Calculated properties

compound & space group & system & method & remark & activation energy of diffusion at a fixed vacancy concentration [eV] \\
\hline
RhAl & Pm-3m & Sn migration by the vacancy mechanism, on Al's site, paired with a vacancy of Al & DFT-r2SCAN & this method missed its lab check & 1.93 \\
AlIr & No. 221 & vacancy-mediated migration of antimony, on the Ir sublattice, in a pair with one Ir vacancy & optB86b-vdW on r2SCAN geometries & the same calculation in r2SCAN missed its lab check; may not be converged with the cell's size; an upper bound & 3.53 \\
RuSi & No. 221 & vacancy-mediated migration of scandium, on the Ru sublattice, in a pair with one Ru vacancy & optB86b-vdW on r2SCAN geometries & the same calculation in r2SCAN missed its lab check; may not be converged with the cell's size; an upper bound & 3.09 \\
Al₃Ru₂ & No. 139 & vacancy-mediated migration of indium, on the Ru sublattice, in a pair with one Ru vacancy & RPBE on r2SCAN geometries & the same calculation in r2SCAN missed its lab check; an upper bound & 2.75 \\
AlSc & No. 221 & vacancy-mediated migration of bismuth, from substitutional Bi on the Sc sublattice plus an Sc vacancy, the most stable pair having Bi on an Al site & optB86b-vdW on r2SCAN geometries & the same calculation in r2SCAN missed its lab check; the whole cell distorts, so it may depend on the cell's size; may not be converged with the cell's size; an upper bound & 0.90 \\
Ni₂Si & No. 62 & vacancy-mediated migration of cadmium, Ni sublattice, paired with V_Ni, lattice parameters b < a < c & PBEsol on r2SCAN geometries & the same calculation in r2SCAN missed its lab check & 1.11 \\
AlNTi₂ & No. 194 & vacancy-mediated migration of scandium, on the Al sublattice, in a pair with one Al vacancy & optB86b-vdW on r2SCAN geometries & the same calculation in r2SCAN missed its lab check; an upper bound & 0.77 \\
MoN & Pnma & K migration by the vacancy mechanism, on Mo's site, paired with a vacancy of Mo, axes b < c < a & RPBE on r2SCAN geometries & the same calculation in r2SCAN missed its lab check; the perfect host can distort, which makes this less sure; a structure wasn't relaxed in its final electronic state & 2.04 \\